non-crystalline Ga2O3, Ga atom (bonded to 5 O; to 4 O without the defect; 2.48 Å from the defect) at interstitial H (charge +1; as a hydroxyl; nearest metals Ga at 2.4 Å, Ga at 2.5 Å, Ga at 2.8 Å, Ga at 3.0 Å and Ga at 3.1 Å)
functional: HSE06 on r2SCAN geometries
remark: such values missed their lab check; a learned potential made the glass; includes a lasting rearrangement of the glass
quadrupole coupling C_Q of ⁷¹Ga: -28.2 MHz

anatase TiO2 co-doped with 1 Al and 1 V on Ti sites per 16 formula units, lowest-energy configuration located, no residual stress, space group Pm, ideal anatase a ≤ b, single domain, 0 K, constant-strain (clamped) conditions
functional: DFT (LDA)
remark: the same calculation in r2SCAN+rVV10 missed its lab check; the cell is polar, so this may be a frozen ferroelectric's response
lowest principal static permittivity: 28.7
middle principal static permittivity: 47.9
highest principal static permittivity: 52.6

monoclinic HfO2 (P2_1/c, monoclinic), Zr–W complex (Zr_{Hf}–W_{Hf}), charge 0, spin 1, about C1 symmetry, nucleus: W with 7 O at 2.02 to 2.20 Å, part of the defect and with the most spin
functional: DD-PBE0 on HSE06 geometries
net spin on the atom (in its Voronoi cell): 1.504 electrons

surface reaction CH2CH(O)CCH* + O* ⟶ CHCCH(CH)O* + OH* on the Ir(100) slab
functional: rev-vdW-DF2
C-H distance in the transition state (breaking bond): 1.35 Å
H-O distance in the transition state (forming bond): 1.36 Å
magnitude of the transition state's imaginary frequency (rigid slab): 1514 cm-1
net Bader charge on the adsorbate in the transition state: -1.56 e
zero-point correction to the forward barrier: -0.20 eV

decomposition of SiBr2* to SiBr* and Br* on the Sc/Si-terminated (010) surface of ScSi indexed with c < a < b
functional: RPBE//rev-vdW-DF2
remark: no saddle was found on the path
energy of the proposed path's top above the adsorbed reactant: 0.00 eV
energy of the proposed path's top relative to the gas-phase reactant: -2.55 eV

non-crystalline InGaZnO4, O atom (bonded to 2 Ga and 1 Zn; 3.03 Å from the defect) at an O vacancy with one H 2.2 Å away (charge -1; as H on metal; the missing O was bonded to 1 In, 1 Ga and 1 Zn; the metals nearest to the vacant site are In at 1.6 Å, Ga at 1.7 Å, Zn at 2.5 Å, Zn at 2.7 Å and Ga at 3.7 Å)
functional: DFT-r2SCAN
remark: not checked against measurements; a learned potential made the glass; metals trap two of the electrons, and in HSE06 such forms are almost never as stable as charge +1; without the cell's charged background, about 0.2 eV higher per unit of positive charge; with the core hole its sign may differ
initial-state O 1s binding-energy shift (relative to its element's mean in the defect-free film): -0.09 eV
initial-state O 1s binding-energy shift (relative to the same atom without the defect): -0.08 eV

wurtzite AlN (P63mc), interstitial P, charge +5, no free-carrier scattering, averaged over directions
functional: r2SCAN + T-matrix and Boltzmann transport
remark: this method missed its lab check on dopants that give free carriers; the defect's scattering is probably a little low; its structure depends on the supercell's size
threshold defect concentration (lowering the lattice thermal conductivity at 300 K by 10%): 3.3e+18 cm⁻³
threshold defect concentration (lowering the lattice thermal conductivity at 300 K by 50%): 4.8e+19 cm⁻³

chlorinated rutile TiO2(110), with 2.6 terminal Cl and 2.6 bridging Cl per nm², O atom (bonded to Ru; one of 2 alike) of intact adsorbed RuO4, surface coverage 0.87 nm⁻²
functional: r2SCAN ΔSCF on r2SCAN+rVV10 geometries
remark: not checked against measurements
initial-state part of the O 1s shift (relative to O bonded to Ru in gaseous RuO4): 1.33 eV

H2S/zb-ZnS(110) (one molecule per top-layer Zn, 1/3 dissociated into SH and H), band of the less bonded S-H stretch of hydrogen-bonded SH2 bonded to Zn (one mode per cell) at the reacting site before the step S-H* + SiMe3(NMe2) → S-SiMe3* + HNMe2, cell covering 1.2 square nanometres
functional: DFT-PBEsol
mean length of the stretching bonds: 1.391 Å

diamond-cubic Ge (Fd-3m, cubic), vacancy–S complex (V_{Ge}–S_{Ge}), at the measured lattice, charge -1, spin 1/2, about Cs symmetry, nucleus: Ge with 4 Ge at 2.45 to 2.46 Å, 4.33 Å from the atom with the most spin, mean of 2 alike
functional: DD-PBE0 on HSE06 geometries
remark: probably depends on the cell's size; sensitive to the k-mesh; the isotropic part lacks core polarization
isotropic ⁷³Ge hyperfine coupling a: -3.68 MHz
axial ⁷³Ge hyperfine coupling b (A∥ = a + 2b): -0.98 MHz

Sb monomer on Hf(0001)
functional: RPBE
remark: the same calculation in r2SCAN+rVV10 missed its lab check on barriers; the slab's magnetism may be an artefact
hopping diffusion barrier in the easiest direction: 0.124 eV

4H-SiC, Ca substitutional on Si (Ca_{Si}), 4H polytype, charge 0, spin 1, on the quasi-cubic site of Si, about Cs symmetry, nucleus: Si with 4 C at 1.86 to 1.91 Å, 1.86 Å from the atom with the most spin, mean of 4 alike
functional: DD-PBE0 on HSE06 geometries
net spin on the atom (in its Voronoi cell): 0.005 electrons